Q: What does LDA on r2SCAN geometries give for shear displacement by [001] across the (110) plane in ruthenium monoaluminide (RuAl) (space group Pm-3m) (under 2% tensile biaxial strain in the plane) (remark: not checked against measurements)?
A: The γ_usf with in-plane atomic positions held fixed and relaxation along the plane normal is 1298 mJ/m².

Q: What does HSE06 at r2SCAN's lattice give for Si_{N} in wurtzite gallium(III) nitride (charge 0, Cs but nearly C3v symmetry)?
A: The mean Si–Ga distance (defect Si to 4 Ga neighbours) is 2.243 Å.

Task: estimate the DFT (PBEsol) result for (Sc, Li) co-doped anatase TiO2 (1 Sc_Ti + 1 Li_i in 8 f.u.) (lowest arrangement found, stress-free, space group P1, the ideal anatase cell's axes a ≤ b) (remark: the same calculation in PBEsol on the r2SCAN+rVV10 structure missed its lab check; functionals give different space groups).
Answer: high-frequency dielectric constant along a 6.38, relative permittivity at optical frequencies for E ∥ b 6.29 and cc component of the high-frequency dielectric tensor ε∞ 5.80

Task: estimate the PBE0-D3(BJ)/SMD//B3LYP-D4 result for the aqueous cleavage of the Si-C bond of Si(OH)3-CH2SiH3 (a cluster model of SiC or SiCO) by NH2O⁻ (3 further explicit waters, etchant at 1 mol/L, associative path) (remark: this method missed its lab check; the change with temperature is unreliable; B3LYP-D4 and ωB97M-V disagree, so the saddle may be misplaced).
Answer: decadic logarithm of the Eyring–Polanyi rate per bond in s⁻¹ at 80 °C with etchant at 1 mol dm⁻³ -7.0

Q: What does PW6B95-D3(BJ)//ωB97X-D3(BJ) give for the gas-phase oxidative addition Rh(C2H4)Cp + H2O → RhH(C2H4)Cp(OH) (remark: the same calculation in ωB97M-V missed its lab check on transition metals' reaction enthalpies)?
A: The enthalpy of reaction at 298 K is -10.8 kJ/mol.

Q: What does ωB97M-V/SMD//B3LYP-D4 with no outer waters give for aqueous [IrCl4(H2O)2]⁻ (octahedral, singlet)?
A: The IAO charge on Ir is 1.00 e, the average net charge per Cl ligand from IAO population analysis is -0.59 e, the IAO group charge averaged over the water ligands is 0.18 e and the q_IAO(most positive H) is 0.436 e.

Q: What does r2SCAN ΔSCF on r2SCAN+rVV10 geometries give for chlorinated α-Al2O3(0001), with 5.1 terminal Cl and 5.1 bridging OH per nm² (remark: its lab check passed, but had no case like this)?
A: The O 1s core-level binding energy of an interior atom about 6 Å below the surface (relative to vacuum, calibrated against one experimental peak) is 538.12 eV.

Q: What does ωB97M-V/SMD//B3LYP-D4 with no outer waters give for [PdCl2(H2O)2] + Cl⁻ = [PdCl3(H2O)]⁻ + H2O in water (remark: this method missed its lab check; the method's mean absolute error on like measurements is 8.1 log units)?
A: The base-10 logarithm of the binding constant K at 25 °C is 9.7 and the standard free energy of reaction (ΔG°_r, 25 °C) is -55.2 kJ/mol.

Task: estimate the rev-vdW-DF2 result for HCN on Hf/N-terminated HfN(100) (remark: this method missed its lab check; the program warned about an electronic state).
Answer: energy of adsorption (negative = exothermic) -1.82 eV and formation energy E_f with respect to gaseous CH4, NH3 and H2 1.40 eV

Q: What does r2SCAN + defect scattering theory give for W_{Ni} in nickel disilicide (NiSi2) (space group Fm-3m) (remark: not checked against measurements; the real crystal may never be dilute in its defects)?
A: The Δρ0/c in the dilute limit is 25.0 μΩ cm per at.%.

Task: estimate the transition-state theory on r2SCAN+rVV10 result for bis(ethylbenzene)molybdenum adsorbed on a full inhibitor layer of butylphosphonic acid (bound by BuPO3H2 → PC4H10O3* + ½ H2; 5.6 per nm²) on bare TiN(100) slab (1.78 nm² cell, gas at 10 Pa) (remark: not checked against measurements; with estimated vibrations).
Answer: log10 θeq of the intact molecule at 250 °C, neglecting reactions -10.5

Q: What does RPBE//r2SCAN+rVV10 give for the removal of one surface atom as Mo(g) on S/Mo(100) with 15.2 S atoms nm⁻² adsorbed on the originally clean surface (0.79 nm² cell) (remark: not checked against measurements; a rebuilt layer, which a real surface needn't reach; an upper bound; r2SCAN+rVV10's magnetism here may be an artefact)?
A: The removal energy at the easiest site found, with any ligands taken from the surface is 6.56 eV.

Task: estimate the DFT (r2SCAN) result for a Ga atom (bonded to 4 O; 3.15 Å from the defect) at an O vacancy (charge 0; the missing O was bonded to 2 In, 1 Ga and 1 Zn; nearest metals Ga at 1.4 Å, Zn at 1.6 Å, In at 2.5 Å, In at 2.9 Å and Ga at 3.1 Å) in low-density amorphous InGaZnO4 (5.53 g/cm³) (remark: such values missed their lab check; a learned potential made the glass; the sign means little, as η is near 1).
Answer: C_Q(⁷¹Ga) -25.5 MHz and ηQ 0.92

Task: estimate the hybrid DFT (HSE06) result for F on O's site in amorphous In-Ga oxide (In:Ga = 2:1) (mean over sites, Fermi level at the conduction band minimum, against ½F2 and ½O2) (remark: a learned potential made the glass; not checked against measurements).
Answer: ΔEf (charge +1) -1.12 eV

Q: What does B2GP-PLYP-D3(BJ)//ωB97X-D3(BJ) give for the gas-phase dissociative ionization e⁻ + B(SiMe3)Cl2 → BCl2⁺ + SiMe3 + 2 e⁻ (remark: not checked against measurements)?
A: The thermochemical threshold at 0 K is 11.10 eV.

Task: estimate the harmonic transition-state theory on rev-vdW-DF2 result for BH2N(CH3)2* → N(CH3)2* + BH2* on W(110) (remark: this method missed its lab check on barriers; the barrier may be too low, as DFT didn't follow the whole path).
Answer: log10 of the rate constant of the forward reaction in s⁻¹ at 200 °C 2.6, log10 of the rate constant of the forward reaction in s⁻¹ at 300 °C 4.6, log10 of the rate constant of the forward reaction in s⁻¹ at 400 °C 6.1, log10 of the reverse rate constant in s⁻¹ at 300 °C, per site at unit coverages 5.7 and log10 of the reactive sticking probability at 300 °C 0.0

Task: estimate the transition-state theory on ωB97M-V//r2SCAN+rVV10 result for tricarbonyl(trimethylenemethane)ruthenium adsorbed on (101) face of α-cristobalite (SiO2) bearing 4.9 silicon–hydrogen bonds per square nanometer (1.63 nm² cell, gas at 10 Pa) (remark: not checked against measurements).
Answer: log10 θeq of the intact molecule at 250 °C, neglecting reactions -9.3

Q: What does r2SCAN+rVV10 give for the etch step (*Ge)2(*GeH)Si(OH) + HF(g) → (*Ge)2(*GeH)SiF + H2O(g) (HF replacing OH) on Si0.5Ge0.5(100) with coadsorbed OH (on every dimer Si) and H (on every dimer Ge) in an alternating-side pattern along the row (at the Si that starts bonded to O at 1.66, Ge at 2.39, Ge at 2.39 and Ge at 2.46 Å, whose 1.66 Å bond breaks, 1.22 nm² cell) (remark: one random arrangement of the alloy)?
A: The Δμz per cell (TS − initial surface, z pointing out of the surface) is 0.12 e Å, the Hirshfeld charge on the reacting Si atom at the transition state is 0.18 e, the Hirshfeld charge on the reacting O atom at the transition state is -0.16 e, the Hirshfeld charge on the reacting F atom at the transition state is -0.25 e, the Hirshfeld charge on the reacting H atom at the transition state is 0.14 e and the change in outward dipole moment per cell after the reaction step and removal of any gaseous product, relative to the surface before the step is -0.16 e Å.

Q: What does r2SCAN+rVV10 give for the etch step (*N)2SiF2 + H2S(g) → (*N)SiF2(SH) + *NH (H2S breaking the Si-N back bond; once the site has reacted with 1 HF; the site also has a dative bond to *NH2) on β-Si3N4(0001) with 6.0 × 10¹⁴ NH2/cm² and 6.0 × 10¹⁴ NH/cm² (1.50 nm² cell)?
A: The change Δp in the outward component of the cell's electric dipole moment from the starting surface to the final state with products adsorbed is -0.25 e Å.

Q: What does BEEF-vdW on rescaled rev-vdW-DF2 geometries give for a single Sn-for-Ir substitution 0.8 Å under the terminating Si plane of IrSi(011) (axes b < a < c, Sn relaxes off the site) (remark: the same calculation in rev-vdW-DF2 missed its lab check on pure metals)?
A: The substitution energy referenced to solid α-Sn and solid Ir is 0.50 eV.

Q: What does ωB97X-D3(BJ) give for gaseous ZrCl2 (name: zirconium dichloride)?
A: The Zr–Cl interatomic distance (central atom to ligand) is 2.353 Å and the Cl–Zr–Cl angle is 146 deg.

Task: estimate the DFT (PBEsol) result for wurtzite Al0.75Sc0.25N with 16.7% Ga on the cation sublattice (stress-free, one quasi-random Al28Sc12Ga8N48 cell).
Answer: a lattice parameter 3.232 Å and c-axis lattice constant 5.050 Å

Q: What does BEEF-vdW on rescaled rev-vdW-DF2 geometries give for a single C-for-Ta substitution 1.2 Å under the terminating Si plane of TaSi2(10-12) (C relaxes off the site) (remark: the same calculation in rev-vdW-DF2 missed its lab check on pure metals; metastable, as the impurity lies lower away from the site; reference state: a host atom moved far off its site; reference state: metastable, as the impurity lies lower away from the site)?
A: The E_segr from a like site at 4.2 Å depth to this site (negative if exothermic) is -1.95 eV.

Q: What does rev-vdW-DF2//r2SCAN+rVV10 give for the reaction O-H* + HfCl4 → O-HfCl3* + HCl at a full inhibitor layer of pyridine (bound by pyridine + H* → C5H6N*; 1.4 per nm²) on amorphous TiO2 with 4.1 OH per nm² (1.46 nm² cell) (remark: not checked against measurements; from a constrained structure, not a true saddle; includes a rearrangement of the surface; one patch of a glass that a learned potential made; the reference layer relaxed to a lower form)?
A: The ETS relative to the separated reactants is -1.00 eV, the Ea from the adsorbed state is 0.31 eV and the increase in TS energy caused by the inhibitor, relative to the uninhibited surface, each at its best site is 0.17 eV.

Q: What does rev-vdW-DF2 give for the reaction Ti(CH3CH(CH2)O)(CH3CH(CH3)O)* → Ti(CH3CH(CH3)O)* + CH3CH(CH2)O* on Si/Ti-terminated C54-TiSi2(131) (axes a < b < c) (remark: the barrier may be too low, as DFT didn't follow the whole path)?
A: The length of the breaking Ti-O bond in the transition state is 3.86 Å, the absolute value of the transition-state imaginary frequency, frozen slab is 96 1/cm, the net Bader charge on the adsorbate in the activated complex is -0.77 e and the change in forward activation energy on including zero-point energy is -0.02 eV.

Task: estimate the r2SCAN-D4//ωB97X-D3(BJ) result for the gas-phase dissociative ionization e⁻ + HCOOH → O2CH + H⁺ + 2 e⁻ (parent molecule: formic acid).
Answer: thermochemical threshold at 0 K 17.99 eV

Q: What does hybrid DFT (HSE06) give for V_N near the SiO2/GaN interface on the polar faces of GaN (3.9 Å into the GaN from interface 1, the Ga face, (0001), of GaN against SiO2, at a site bonded to 4 Ga) (remark: one site in one model; a metastable level; this method missed its lab check)?
A: The ET,vert(+2→+1) − EV(GaN) is 1.42 eV, the Franck-Condon shift in the final state of the +2 → +1 charge transition is 0.95 eV, the ET,vert(+1→+2) − EV(GaN) is -0.37 eV, the Franck-Condon shift in the final state of the +1 → +2 charge transition is 0.84 eV and the mass-weighted displacement ΔQ between charge states +2 and +1 is 3.9 amu^½ Å.

Q: What does HSE06-D3(BJ)//r2SCAN+rVV10 give for the etch step (*Si)GeH2F + HCl(g) → *SiH + GeH2ClF(g) (HCl breaking the last Ge-Si back bond) on Si(111), with one H on each top Si atom (1.15 nm² cell) (remark: its k-points omit Γ, so the gap may be too wide)?
A: The calculated energy gap Eg of the thin slab with its surface states prior to the reaction is 1.85 eV, the highest occupied level of the slab relative to the vacuum level before reaction is -5.49 eV, the pre-reaction lowest unoccupied energy level of the slab with respect to vacuum is -3.63 eV, the calculated thin-slab energy gap at the reaction saddle point, taking surface states into account is 1.85 eV, the calculated HOMO–LUMO gap of the thin slab after the step (including surface states, any gaseous product removed) is 1.85 eV and the slab HOMO energy vs. vacuum after reaction, with any gas-phase product removed is -5.27 eV.

Q: What does rev-vdW-DF2//r2SCAN+rVV10 give for the reaction O-H* + O-HfBr3* → (O)2HfBr2* + HBr (later ligand exchange; following O-H* + HfBr4 → O-HfBr3* + HBr; the grafted Hf is bonded to two O and one OH of the surface) on hydroxylated monoclinic HfO2(-111) surface with terminal and bridging OH densities of 2.3 and 2.3 nm⁻², respectively (1.31 nm² cell) (remark: not checked against measurements)?
A: The energy of reaction to the separated products, best of the sites examined is 1.63 eV.

Task: estimate the hybrid DFT (HSE06) result for a regular Si-Si bond with added H and Cl near the interface of SiO2 on Si(001) (model 2) (1.9 Å into the Si from interface 1) (remark: one site in one model; not checked against measurements).
Answer: passivation reaction energy (negative if exothermic) exchanging atoms with H2 molecules and Cl2 molecules (Fermi level at mid-gap of Si) -1.01 eV and passivation reaction energy (negative if exothermic) from HCl (Fermi level at mid-gap of Si) -0.03 eV

Q: What does DFT (r2SCAN) give for antipolar Pbca-Hf0.25Zr0.75O2 with 1.56% O-site vacancies that are not charge-compensated (stress-free, one quasi-random Zr24Hf8O63 cell) (remark: not checked against measurements)?
A: The min(apc, bpc, cpc) is 5.037 Å, the median of the three pseudocubic lattice parameters is 5.080 Å and the long-axis lattice parameter of the pseudocubic cell is 5.259 Å.

Q: What does HSE06 on r2SCAN geometries give for an In atom (bonded to 5 O at 2.04 to 2.30 Å) in amorphous In-Ga-Zn-O (In:Ga:Zn = 2:1:2) (defect-free, quenched sample 2) (remark: such values missed their lab check, which had only other elements; a learned potential made the glass)?
A: The ¹¹⁵In quadrupolar coupling constant C_Q is -259 MHz.